Computed values

v2-sregTM gives intermetallic BaSr2Mg [#99] a computed band gap of 0.00 eV. r2SCAN+SOC predicts that intermetallic RuPt4 [#87] has an electronic density of states near the Fermi level (within about 0.4 eV) of 1.241 states/eV per atom.